Relaxed structures from a DFT study of Cu on Al's site in Ga7AlAs8 (F-43m)

They can include metastable forms and reference structures, such as a clean host or a free molecule. Learned potentials proposed many of the starting structures, and made any amorphous part.

A periodic cell (Al3As32CuGa28, charge -2), relaxed in r2SCAN with forces of up to 0.21 eV/Å left:
64
Lattice="0 11.3396 0 -11.3396 0 0 0 0 11.3396" pbc="T T T"
Al -0.003 5.669 0.003
Al -5.667 11.333 0.002
As -7.085 1.416 1.405
As -1.419 1.417 1.419
As -9.919 4.251 1.405
As -4.25 4.251 1.431
As -7.085 7.086 1.43
As -1.418 7.079 1.417
As -9.919 9.917 1.419
As -4.256 9.919 1.417
Ga -8.497 0 2.838
Ga -2.842 0 2.841
Ga -11.335 2.839 2.837
Ga -11.337 8.494 2.84
Ga -5.717 2.861 2.858
Ga -8.473 5.618 2.858
Ga -2.872 5.72 2.873
Ga -5.614 8.464 2.87
As -9.929 1.407 4.258
As -4.256 1.431 4.255
As -7.012 4.323 4.298
As -1.432 4.25 4.25
As -4.334 7.003 4.333
As -9.905 7.08 4.254
As -7.085 9.903 4.25
As -1.418 9.919 4.255
Ga -8.462 2.874 5.598
Ga -2.871 8.464 5.612
Ga -2.859 2.86 5.717
Cu -5.676 5.659 5.677
Ga 0 5.667 5.668
Ga -8.475 8.475 5.716
Ga -5.669 11.335 5.669
Al -0.003 11.332 5.667
As -4.299 4.322 7.013
As -7.013 7.035 7.013
As -7.075 1.448 7.074
As -1.406 1.416 7.084
As -9.889 4.261 7.074
As -1.431 7.086 7.084
As -9.919 9.929 7.084
As -4.25 9.903 7.084
Ga -8.487 0.014 8.486
Ga -2.839 0.001 8.496
Ga -11.321 2.849 8.486
Ga -5.6 2.874 8.462
Ga -2.858 5.619 8.473
Ga -8.464 5.736 8.463
Ga -11.336 8.498 8.497
Ga -5.717 8.477 8.473
As -9.917 1.418 9.915
As -4.258 1.408 9.928
As -7.075 4.261 9.888
As -1.405 4.252 9.918
As -9.929 7.078 9.929
As -4.255 7.081 9.903
As -7.084 9.929 9.919
As -1.42 9.917 9.918
Ga -11.338 -0.001 11.336
Ga -8.488 2.848 11.32
Ga -2.838 2.839 11.335
Ga -5.668 5.668 11.338
Ga -8.498 8.498 11.335
Ga -2.842 8.494 11.336

A periodic cell (Al3As32CuGa28, atomic moments summing to 1.3 μB), relaxed in r2SCAN:
64
Lattice="0 11.3396 0 -11.3396 0 0 0 0 11.3396" pbc="T T T"
Al -0.005 5.678 0.001
Al -5.658 11.331 0
As -7.083 1.42 1.417
As -1.415 1.418 1.418
As -9.915 4.254 1.419
As -4.244 4.259 1.422
As -7.077 7.093 1.421
As -1.415 7.089 1.412
As -9.919 9.923 1.416
As -4.248 9.921 1.413
Ga -8.498 0.005 2.833
Ga -11.332 2.839 2.834
Ga -5.67 2.864 2.85
Ga -11.338 8.508 2.827
Ga -2.829 11.337 2.828
Ga -8.471 5.669 2.85
Ga -2.852 5.717 2.851
Ga -5.618 8.482 2.852
As -4.252 1.418 4.249
As -1.423 4.261 4.244
As -9.919 7.084 4.249
As -7.075 9.913 4.244
As -1.414 9.921 4.247
As -9.931 1.405 4.254
As -7.052 4.285 4.313
As -4.315 7.019 4.313
Ga -8.491 2.842 5.643
Ga -2.854 8.481 5.617
Ga -5.671 0.002 5.668
Ga -2.854 2.865 5.667
Ga -11.334 5.664 5.669
Cu -5.667 5.667 5.669
Ga -8.468 8.48 5.666
Al -0.004 11.331 5.662
As -7.087 1.42 7.084
As -1.423 1.424 7.084
As -9.915 4.248 7.084
As -4.315 4.286 7.055
As -7.049 7.019 7.055
As -1.42 7.09 7.072
As -9.91 9.912 7.083
As -4.245 9.915 7.072
Ga -8.498 0.001 8.497
Ga -2.833 0.002 8.498
Ga -11.335 2.839 8.497
Ga -5.646 2.842 8.491
Ga -8.493 5.688 8.492
Ga -2.851 5.672 8.472
Ga -11.334 8.503 8.498
Ga -5.664 8.484 8.472
As -9.919 1.417 9.923
As -4.252 1.408 9.927
As -7.084 4.25 9.914
As -1.422 4.251 9.912
As -9.928 7.084 9.926
As -4.254 7.082 9.922
As -7.085 9.914 9.911
As -1.415 9.921 9.918
Ga -11.334 0.004 11.335
Ga -8.495 2.842 11.337
Ga -2.832 2.836 11.334
Ga -5.672 5.664 11.338
Ga -8.5 8.505 11.333
Ga -2.829 8.508 11.336

A periodic cell (Al3As32CuGa28, charge +2), relaxed in r2SCAN:
64
Lattice="0 11.3396 0 -11.3396 0 0 0 0 11.3396" pbc="T T T"
Al -0.003 5.686 0.002
Al -5.649 11.333 0.002
As -7.091 1.421 1.42
As -1.419 1.418 1.416
As -9.914 4.246 1.422
As -4.25 4.263 1.425
As -7.073 7.087 1.425
As -1.415 7.093 1.414
As -9.917 9.919 1.417
As -4.243 9.92 1.414
Ga -8.494 0.006 2.831
Ga -2.825 0.001 2.825
Ga -11.331 2.842 2.83
Ga -5.659 2.865 2.845
Ga -8.468 5.677 2.846
Ga -2.845 5.72 2.844
Ga -11.334 8.511 2.824
Ga -5.614 8.489 2.844
As -1.427 4.264 4.249
As -7.072 9.908 4.248
As -1.417 9.918 4.242
As -9.926 1.411 4.251
As -4.255 1.418 4.254
As -7.057 4.278 4.327
As -4.327 7.007 4.323
As -9.916 7.082 4.254
Ga -2.848 8.488 5.614
Al -0.003 11.332 5.648
Ga -5.67 0.005 5.67
Ga -8.494 2.841 5.659
Ga -2.849 2.868 5.659
Ga -11.33 5.667 5.67
Cu -5.67 5.664 5.668
Ga -8.465 8.486 5.66
As -7.087 1.416 7.087
As -1.423 1.422 7.088
As -9.921 4.248 7.087
As -4.333 4.28 7.059
As -7.054 7 7.059
As -1.428 7.086 7.071
As -9.913 9.912 7.089
As -4.25 9.908 7.071
Ga -8.495 0.001 8.494
Ga -2.831 0.006 8.494
Ga -11.335 2.841 8.495
Ga -5.66 2.841 8.497
Ga -8.496 5.676 8.497
Ga -2.848 5.678 8.47
Ga -11.33 8.505 8.494
Ga -5.66 8.489 8.469
As -9.923 1.412 9.921
As -4.252 1.409 9.924
As -7.089 4.248 9.921
As -1.423 4.246 9.913
As -9.927 7.083 9.924
As -4.255 7.082 9.918
As -7.091 9.914 9.912
As -1.418 9.919 9.916
Ga -11.33 0.006 11.331
Ga -8.496 2.84 11.335
Ga -2.831 2.841 11.33
Ga -5.67 5.667 11.331
Ga -8.495 8.506 11.329
Ga -2.824 8.512 11.335

A periodic cell (Al3As32CuGa28, charge +2, atomic moments summing to 1.3 μB), relaxed in r2SCAN:
64
Lattice="0 11.3396 0 -11.3396 0 0 0 0 11.3396" pbc="T T T"
Ga -8.492 2.843 0.002
Al 0.001 5.68 0.002
Al -5.655 11.336 0.001
As -7.087 1.421 1.425
As -1.418 1.416 1.41
As -9.914 4.25 1.426
As -4.25 4.257 1.422
As -7.077 7.086 1.421
As -1.418 7.091 1.415
As -9.92 9.92 1.41
As -4.245 9.916 1.415
Ga -8.495 0.006 2.831
Ga -2.823 0.006 2.825
Ga -11.33 2.841 2.83
Ga -2.84 5.721 2.845
Ga -11.329 8.514 2.825
Ga -5.615 8.495 2.846
Ga -5.658 2.869 2.858
Ga -8.465 5.678 2.859
As -9.931 1.406 4.249
As -4.256 1.413 4.25
As -1.424 4.253 4.245
As -9.922 7.081 4.25
As -7.081 9.912 4.244
As -1.415 9.921 4.241
As -7.063 4.272 4.326
As -4.316 7.018 4.312
Ga -2.839 8.498 5.616
Ga -5.665 0.003 5.663
Ga -8.497 2.838 5.655
Ga -2.845 2.858 5.666
Ga -11.333 5.671 5.663
Cu -5.662 5.673 5.66
Ga -8.476 8.492 5.666
Al 0.001 11.335 5.663
As -4.327 4.271 7.042
As -7.066 7.007 7.041
As -7.094 1.41 7.094
As -1.423 1.419 7.083
As -9.925 4.241 7.093
As -1.425 7.087 7.075
As -9.916 9.912 7.085
As -4.25 9.912 7.075
Ga -2.826 0.008 8.499
Ga -11.337 2.837 8.504
Ga -5.646 2.842 8.493
Ga -8.495 5.689 8.494
Ga -2.85 5.677 8.469
Ga -11.329 8.51 8.501
Ga -5.662 8.485 8.467
Ga -8.498 11.338 8.503
As -9.919 1.415 9.923
As -4.254 1.406 9.927
As -7.091 4.243 9.918
As -1.429 4.251 9.909
As -9.929 7.082 9.927
As -4.261 7.077 9.91
As -7.086 9.906 9.909
As -1.419 9.918 9.919
Ga -11.329 0.007 11.335
Ga -2.829 2.844 11.333
Ga -5.665 5.671 11.337
Ga -8.492 8.507 11.334
Ga -2.827 8.51 11.33

A periodic cell (Al3As32CuGa28, charge -1, atomic moments summing to 0.7 μB), relaxed in r2SCAN:
64
Lattice="0 11.3396 0 -11.3396 0 0 0 0 11.3396" pbc="T T T"
As -7.072 1.428 1.417
As -1.41 1.42 1.408
As -9.902 4.259 1.417
As -4.239 4.265 1.415
As -7.068 7.096 1.413
As -1.411 7.085 1.404
As -9.913 9.925 1.409
As -4.248 9.921 1.405
Ga -8.49 0.005 2.832
Ga -11.328 2.843 2.831
Ga -11.336 8.508 2.822
Ga -2.826 11.338 2.823
Ga -5.661 2.873 2.862
Ga -8.459 5.675 2.86
Ga -2.848 5.72 2.859
Ga -5.611 8.481 2.86
As -9.921 1.412 4.244
As -4.239 1.415 4.246
As -1.419 4.252 4.242
As -9.918 7.095 4.246
As -7.078 9.913 4.24
As -1.41 9.923 4.242
As -7.035 4.301 4.306
As -4.314 7.016 4.304
Ga -8.476 2.853 5.632
Ga -2.853 8.476 5.609
Ga -5.668 0.002 5.66
Ga -2.828 2.84 5.693
Ga -11.332 5.666 5.66
Cu -5.656 5.672 5.688
Ga -8.491 8.506 5.691
Al -11.335 11.335 5.659
As -4.291 4.269 7
As -7.063 7.041 6.995
As -7.078 1.426 7.08
As -1.398 1.408 7.082
As -9.904 4.255 7.078
As -1.418 7.09 7.067
As -9.923 9.933 7.083
As -4.242 9.913 7.065
Ga -2.85 5.642 8.446
Ga -5.683 8.475 8.443
Ga -8.492 0.006 8.495
Ga -2.83 0.002 8.494
Ga -11.324 2.841 8.493
Ga -5.613 2.856 8.464
Ga -8.474 5.72 8.463
Ga -11.332 8.504 8.497
As -9.91 1.423 9.922
As -4.251 1.409 9.921
As -7.073 4.259 9.888
As -1.413 4.255 9.907
As -9.922 7.082 9.92
As -4.25 7.077 9.888
As -7.075 9.914 9.902
As -1.416 9.92 9.913
Ga -11.331 0.003 11.331
Ga -2.831 2.84 11.329
Ga -8.476 2.853 11.329
Al -11.333 5.675 11.336
Ga -5.664 5.669 11.325
Ga -8.494 8.504 11.329
Ga -2.833 8.5 11.325
Al -5.657 11.335 11.335

A periodic cell (Al3As32CuGa28, charge +1, atomic moments summing to 0.7 μB), relaxed in r2SCAN:
64
Lattice="0 11.3396 0 -11.3396 0 0 0 0 11.3396" pbc="T T T"
Ga -8.489 2.847 -0.001
Ga -5.671 5.665 -0.001
Al -0.001 5.685 0.001
Al -5.65 11.333 0.001
As -7.085 1.421 1.419
As -1.416 1.419 1.416
As -9.914 4.251 1.42
As -4.245 4.261 1.422
As -7.075 7.091 1.423
As -1.418 7.087 1.41
As -9.919 9.921 1.413
As -4.25 9.917 1.412
Ga -8.495 0.008 2.834
Ga -11.327 2.842 2.836
Ga -11.338 8.511 2.824
Ga -2.824 11.337 2.825
Ga -5.658 2.871 2.855
Ga -8.464 5.678 2.857
Ga -2.845 5.72 2.856
Ga -5.615 8.489 2.857
As -4.253 1.413 4.244
As -1.426 4.256 4.245
As -9.923 7.084 4.245
As -7.079 9.911 4.244
As -1.413 9.921 4.241
As -9.928 1.407 4.252
As -7.058 4.277 4.324
As -4.324 7.01 4.315
Ga -2.847 8.489 5.616
Ga -5.671 0.005 5.667
Ga -8.495 2.841 5.664
Ga -2.846 2.857 5.668
Ga -11.33 5.665 5.667
Cu -5.668 5.667 5.675
Ga -8.477 8.492 5.668
Al -0.003 11.333 5.661
As -4.323 4.271 7.04
As -7.066 7.011 7.04
As -7.087 1.414 7.087
As -1.42 1.42 7.087
As -9.923 4.248 7.088
As -1.425 7.086 7.066
As -9.916 9.915 7.086
As -4.25 9.91 7.067
Ga -8.497 0.002 8.5
Ga -2.829 0.004 8.5
Ga -11.334 2.839 8.503
Ga -5.648 2.842 8.493
Ga -8.494 5.686 8.494
Ga -2.85 5.677 8.466
Ga -11.331 8.507 8.498
Ga -5.662 8.485 8.465
As -9.919 1.416 9.925
As -4.253 1.408 9.923
As -1.427 4.25 9.908
As -7.084 4.25 9.913
As -9.928 7.084 9.923
As -4.26 7.077 9.912
As -7.088 9.91 9.908
As -1.418 9.916 9.917
Ga -11.331 0.008 11.337
Ga -2.829 2.84 11.334
Ga -8.496 8.506 11.335
Ga -2.828 8.509 11.336

A periodic cell (Al3As32CuGa28, charge +1, atomic moments summing to 1.9 μB), relaxed in r2SCAN:
64
Lattice="0 11.3396 0 -11.3396 0 0 0 0 11.3396" pbc="T T T"
Ga -8.499 2.838 0
Ga -5.659 5.677 0.002
Al -0.002 5.67 0
Al -5.665 11.333 0
As -7.081 1.426 1.422
As -1.411 1.415 1.42
As -9.909 4.255 1.425
As -4.244 4.251 1.422
As -7.084 7.093 1.421
As -1.416 7.087 1.408
As -9.922 9.926 1.418
As -4.25 9.92 1.409
Ga -8.495 0.009 2.832
Ga -2.827 0.004 2.826
Ga -11.327 2.841 2.834
Ga -11.331 8.509 2.825
Ga -5.665 2.862 2.857
Ga -8.473 5.674 2.858
Ga -2.837 5.723 2.852
Ga -5.613 8.499 2.854
As -1.421 4.252 4.245
As -7.084 9.917 4.244
As -1.416 9.919 4.241
As -9.929 1.406 4.257
As -4.253 1.412 4.25
As -7.055 4.281 4.329
As -4.311 7.025 4.303
As -9.924 7.084 4.251
Ga -2.842 8.493 5.619
Ga -5.664 0 5.67
Ga -8.492 2.843 5.664
Ga -2.847 2.854 5.661
Ga -11.334 5.671 5.67
Cu -5.656 5.679 5.667
Ga -8.48 8.489 5.662
Al 0.001 11.337 5.663
As -4.313 4.27 7.041
As -7.066 7.021 7.041
As -7.091 1.41 7.09
As -1.427 1.419 7.084
As -9.925 4.244 7.091
As -1.422 7.088 7.068
As -9.917 9.909 7.083
As -4.247 9.913 7.07
Ga -11.338 2.836 8.501
Ga -5.631 2.842 8.495
Ga -8.493 5.704 8.497
Ga -2.855 5.666 8.46
Ga -5.669 8.478 8.46
Ga 0.001 8.505 8.496
Ga -8.499 11.337 8.5
Ga -2.831 11.337 8.498
As -9.921 1.413 9.92
As -4.251 1.402 9.928
As -7.094 4.24 9.91
As -1.427 4.253 9.91
As -9.935 7.085 9.928
As -4.256 7.079 9.913
As -7.083 9.908 9.91
As -1.414 9.921 9.917
Ga -11.335 0.003 11.333
Ga -2.824 2.833 11.333
Ga -8.503 8.512 11.332
Ga -2.826 8.511 11.333

A periodic cell (Al7As64CuGa56, atomic moments summing to 1.3 μB), relaxed in r2SCAN:
128
Lattice="-11.3396 0 11.3396 0 11.3396 11.3396 -11.3396 11.3396 0" pbc="T T T"
As -1.417 1.407 1.42
As -4.248 4.252 1.412
As -7.086 7.092 1.416
As -9.923 9.926 1.415
Ga -5.668 2.836 2.831
Ga -11.34 8.505 2.835
As -4.249 1.418 4.248
As -1.412 4.252 4.247
As -9.915 7.091 4.247
As -4.246 7.09 4.247
As -7.084 9.926 4.248
As -9.909 12.77 4.246
As -7.08 4.257 4.253
As -12.753 9.921 4.258
Ga -8.501 2.837 5.666
Ga -2.832 2.837 5.667
Ga -11.341 5.676 5.666
Al -5.667 5.678 5.665
Ga -8.501 8.509 5.669
Al -11.333 11.351 5.671
As -7.082 1.415 7.081
As -9.922 4.256 7.081
As -4.254 4.258 7.079
As -12.758 7.081 7.093
As -7.085 7.089 7.085
As -1.415 7.091 7.085
As -15.593 9.909 7.08
As -9.918 9.933 7.08
As -4.249 9.928 7.084
As -12.758 12.756 7.086
As -7.072 12.783 7.078
As -9.921 15.599 7.082
Ga -11.339 2.836 8.503
Ga -5.666 2.836 8.499
Ga -8.503 5.67 8.502
Ga -2.831 5.668 8.5
Ga -11.334 8.504 8.497
Ga -5.669 8.51 8.501
Ga -14.175 11.33 8.499
Ga -8.493 11.351 8.494
Ga -11.337 14.172 8.501
As -9.91 1.414 9.911
As -12.739 4.249 9.933
As -7.082 4.255 9.92
As -15.581 7.082 9.914
As -9.92 7.089 9.918
As -4.248 7.09 9.916
As -18.416 9.917 9.916
As -12.755 9.919 9.921
As -7.081 9.934 9.918
As -1.413 9.923 9.922
As -15.589 12.756 9.915
As -9.92 12.758 9.92
As -4.242 12.765 9.915
As -12.752 15.593 9.921
As -7.079 15.596 9.918
As -9.916 18.437 9.917
Ga -11.333 0.004 11.333
Ga -14.165 2.833 11.335
Ga -8.502 2.838 11.339
Ga -17.006 5.675 11.336
Al -11.338 5.672 11.333
Ga -5.668 5.677 11.341
Ga -19.839 8.51 11.336
Ga -14.178 8.503 11.341
Ga -8.499 8.506 11.33
Ga -2.836 8.506 11.34
Al -17.007 11.349 11.336
Ga -11.338 11.336 11.34
Al -5.666 11.352 11.33
Ga -14.174 14.171 11.336
Ga -8.498 14.174 11.337
Al -11.335 17.005 11.333
As -9.934 4.253 12.737
As -4.26 9.925 12.748
As -12.753 7.088 12.752
As -7.095 7.088 12.753
As -15.595 9.934 12.753
As -9.921 9.92 12.756
As -18.425 12.769 12.761
As -12.757 12.759 12.758
As -7.085 12.755 12.755
As -15.59 15.596 12.753
As -9.923 15.594 12.751
As -12.753 18.43 12.752
Ga -11.333 2.835 14.166
Ga -14.17 5.67 14.169
Ga -17.003 8.509 14.171
Ga -11.344 8.504 14.177
Ga -19.84 11.345 14.171
Ga -14.183 11.35 14.183
Ga -8.499 11.333 14.175
Ga -17.029 14.216 14.2
Ga -11.337 14.174 14.176
Ga -19.843 16.979 14.168
Ga -14.185 17.015 14.185
Ga -8.501 17.006 14.17
Ga -16.991 19.813 14.185
Ga -14.176 22.665 14.174
As -9.917 7.086 15.58
As -12.755 9.935 15.595
As -7.083 9.909 15.588
As -15.597 12.786 15.601
As -9.917 12.756 15.59
As -12.758 15.596 15.593
As -18.399 15.688 15.612
As -15.636 18.375 15.618
Ga -11.334 5.676 17.003
Ga -14.171 8.509 17.005
Ga -17.007 11.348 17.006
Al -11.339 11.35 17.01
Ga -19.812 14.215 16.989
Ga -14.199 14.215 17.043
Cu -16.997 16.998 17.005
Ga -19.82 19.808 17.019
Ga -14.193 19.804 16.995
Ga -17.007 22.668 17.003
As -9.918 9.92 18.413
As -12.76 12.767 18.427
As -15.622 15.68 18.396
As -18.388 18.372 18.377
Ga -11.332 8.51 19.837
Ga -14.168 11.344 19.842
Ga -16.97 14.21 19.821
Ga -19.825 17.014 19.828
Ga -14.173 16.966 19.841
Ga -17.018 19.803 19.818
Ga -19.836 22.665 19.835

A periodic cell (Al7As64CuGa56, charge +2), relaxed in r2SCAN:
128
Lattice="-11.3396 0 11.3396 0 11.3396 11.3396 -11.3396 11.3396 0" pbc="T T T"
As -1.416 1.414 1.419
As -4.25 4.255 1.417
As -7.081 7.094 1.419
As -9.912 9.938 1.416
Ga -5.669 2.833 2.834
Ga -8.498 5.667 2.834
Ga -11.329 8.506 2.836
As -4.25 1.416 4.25
As -4.248 7.095 4.25
As -9.909 12.779 4.246
As -7.078 4.26 4.25
As -1.417 4.256 4.251
As -9.912 7.095 4.25
As -12.757 9.915 4.251
As -7.078 9.936 4.254
Ga -8.495 2.835 5.661
Ga -2.836 2.834 5.668
Ga -11.33 5.672 5.668
Al -5.666 5.677 5.664
Ga -8.497 8.51 5.669
Al -11.336 11.347 5.675
As -7.079 1.418 7.079
As -9.913 4.256 7.082
As -4.251 4.262 7.077
As -12.747 7.083 7.094
As -7.081 7.096 7.082
As -1.417 7.095 7.082
As -15.593 9.902 7.076
As -9.915 9.938 7.078
As -4.252 9.937 7.082
As -12.76 12.757 7.082
As -7.073 12.799 7.08
As -9.926 15.604 7.089
Ga -11.331 2.835 8.498
Ga -5.66 2.836 8.493
Ga -14.153 5.632 8.52
Ga -8.497 5.674 8.496
Ga -2.834 5.668 8.498
Ga -11.328 8.508 8.502
Ga -5.669 8.511 8.498
Ga -14.174 11.327 8.499
Ga -8.496 11.349 8.498
Ga -11.347 14.166 8.506
Ga -8.502 17.007 8.508
As -9.91 1.413 9.911
As -12.728 4.248 9.941
As -7.081 4.256 9.912
As -15.575 7.083 9.926
As -9.915 7.094 9.914
As -4.25 7.096 9.914
As -18.416 9.915 9.912
As -12.753 9.927 9.918
As -7.079 9.939 9.915
As -1.413 9.936 9.914
As -15.589 12.757 9.911
As -9.918 12.766 9.918
As -4.244 12.774 9.916
As -12.754 15.601 9.919
As -7.086 15.6 9.922
As -9.921 18.446 9.923
Ga -11.333 0.001 11.336
Ga -14.171 2.835 11.338
Ga -8.497 2.837 11.332
Ga -17.006 5.67 11.34
Al -11.337 5.685 11.335
Ga -5.669 5.674 11.33
Ga -19.833 8.505 11.339
Ga -14.169 8.51 11.347
Ga -8.502 8.51 11.326
Ga -2.833 8.508 11.331
Al -16.998 11.347 11.336
Ga -11.336 11.338 11.338
Al -5.67 11.347 11.335
Ga -14.169 14.167 11.328
Ga -8.503 14.168 11.347
Al -11.336 17.003 11.336
As -9.941 4.249 12.729
As -7.095 7.091 12.744
As -15.585 15.606 12.745
As -12.748 18.449 12.749
As -12.758 7.094 12.757
As -15.594 9.938 12.758
As -9.919 9.928 12.752
As -4.251 9.921 12.753
As -18.424 12.779 12.761
As -12.756 12.766 12.756
As -7.083 12.756 12.758
As -9.92 15.602 12.754
Ga -8.522 5.647 14.149
Ga -11.337 2.837 14.174
Ga -14.174 5.671 14.173
Ga -17.003 8.509 14.176
Ga -11.347 8.512 14.169
Ga -14.177 11.35 14.179
Ga -8.497 11.328 14.174
Ga -19.831 11.351 14.18
Ga -17.011 14.223 14.194
Ga -11.328 14.169 14.172
Ga -14.165 17.009 14.168
Ga -16.997 19.8 14.182
Ga -14.177 22.664 14.178
As -9.93 7.09 15.575
As -12.759 9.938 15.594
As -7.078 9.904 15.589
As -15.597 12.798 15.601
As -9.913 12.758 15.589
As -12.75 15.604 15.588
As -18.41 15.712 15.601
As -15.628 18.358 15.611
Ga -11.339 5.673 17.005
Ga -14.174 8.51 17.005
Al -11.337 11.347 16.999
Ga -17.007 11.356 17.01
Ga -19.817 14.222 17.005
Ga -14.189 14.22 17.027
Cu -17.001 17 17.005
Ga -19.824 19.797 17.005
Ga -14.188 19.791 17.006
Ga -17.006 22.663 17.003
As -9.914 9.92 18.416
As -12.757 12.776 18.426
As -15.613 15.708 18.401
As -18.398 18.36 18.386
Ga -11.335 8.506 19.834
Ga -14.175 11.352 19.836
Ga -16.981 14.217 19.826
Ga -17.001 19.791 19.824
Ga -19.829 22.663 19.83

A periodic cell (Al7As64CuGa56, charge -1, atomic moments summing to 0.7 μB), relaxed in r2SCAN:
128
Lattice="-11.3396 0 11.3396 0 11.3396 11.3396 -11.3396 11.3396 0" pbc="T T T"
As -1.417 1.417 1.415
As -4.25 4.257 1.408
As -7.079 7.087 1.413
As -9.922 9.911 1.411
Ga -11.342 8.505 2.839
As -4.248 1.421 4.25
As -1.409 4.256 4.249
As -4.247 7.09 4.246
As -7.081 9.925 4.249
As -9.914 12.757 4.24
As -7.079 4.256 4.252
As -9.913 7.088 4.252
As -12.747 9.93 4.258
Ga -8.502 2.837 5.668
Ga -11.347 5.676 5.67
Al -5.666 5.678 5.666
Ga -8.501 8.512 5.67
Al -11.331 11.352 5.658
Ga -14.167 14.178 5.668
As -7.08 1.42 7.086
As -9.92 4.257 7.085
As -4.254 4.257 7.082
As -12.77 7.083 7.088
As -7.084 7.088 7.087
As -1.417 7.091 7.087
As -15.584 9.924 7.09
As -9.925 9.931 7.081
As -4.249 9.922 7.087
As -12.746 12.761 7.086
As -7.079 12.773 7.079
As -9.901 15.595 7.067
Ga -11.342 2.838 8.509
Ga -8.502 5.67 8.51
Ga -11.339 8.495 8.493
Ga -5.67 8.511 8.508
Ga -19.839 11.334 8.505
Ga -14.173 11.345 8.5
Ga -8.49 11.343 8.491
Ga -2.826 11.338 8.51
Ga -17.004 14.178 8.509
Ga -11.324 14.186 8.493
Ga -14.17 17.008 8.506
As -9.916 1.418 9.916
As -12.746 4.261 9.926
As -7.081 4.256 9.93
As -15.583 7.086 9.899
As -9.92 7.089 9.925
As -4.247 7.092 9.921
As -18.414 9.929 9.925
As -12.756 9.92 9.916
As -7.084 9.93 9.93
As -1.407 9.918 9.926
As -15.586 12.762 9.928
As -9.918 12.757 9.915
As -4.242 12.755 9.92
As -12.75 15.593 9.926
As -7.069 15.591 9.898
As -9.902 18.424 9.906
Ga -14.164 2.837 11.329
Al -11.334 5.663 11.339
Ga -19.833 8.507 11.329
Ga -14.18 8.496 11.331
Ga -8.491 8.494 11.347
Ga -22.671 11.344 11.34
Ga -11.338 11.337 11.334
Al -17.015 11.352 11.341
Al -5.66 11.35 11.335
Ga -19.846 14.175 11.347
Ga -8.494 14.184 11.322
Al -11.335 17.012 11.336
Ga -14.171 19.848 11.347
Ga -14.18 14.186 11.352
Ga -17.006 17.019 11.354
As -15.591 9.933 12.746
As -4.254 9.931 12.748
As -7.088 12.76 12.748
As -9.924 15.592 12.749
As -9.923 4.258 12.751
As -12.748 7.089 12.751
As -7.084 7.083 12.778
As -9.92 9.922 12.753
As -18.43 12.757 12.758
As -12.756 12.757 12.756
As -15.605 15.595 12.778
As -12.764 18.423 12.769
Ga -11.329 2.836 14.164
Ga -14.167 5.671 14.167
Ga -17.001 8.512 14.167
Ga -11.329 8.496 14.182
Ga -19.844 11.337 14.166
Ga -14.181 11.344 14.182
Ga -8.5 11.341 14.174
Ga -17.06 14.194 14.208
Ga -11.349 14.184 14.18
Ga -5.666 14.176 14.166
Ga -19.81 16.951 14.204
Ga -14.219 17.026 14.225
Ga -8.501 17.008 14.168
Ga -16.977 19.831 14.195
Ga -14.169 22.673 14.171
As -9.899 7.084 15.588
As -12.747 9.929 15.591
As -7.087 9.924 15.587
As -15.593 12.775 15.594
As -9.923 12.763 15.587
As -12.772 15.593 15.607
As -18.369 15.651 15.646
As -15.655 18.418 15.66
Ga -11.326 5.679 17.005
Ga -14.169 8.511 17.004
Ga -17.004 11.35 17.008
Al -11.338 11.35 17.012
Ga -19.807 14.194 16.954
Cu -17.001 17.005 17.008
Ga -19.819 19.83 17.034
Ga -14.191 19.829 16.983
Ga -17.005 22.671 17.007
Ga -14.204 14.193 17.062
As -9.925 9.931 18.42
As -12.753 12.754 18.431
As -15.644 15.654 18.371
As -18.351 18.415 18.356
Ga -16.952 14.191 19.808
Ga -19.789 17.024 19.789
Ga -14.199 16.952 19.812
Ga -22.668 19.847 19.841
Ga -17.031 19.828 19.818
Ga -17.002 17.016 22.657
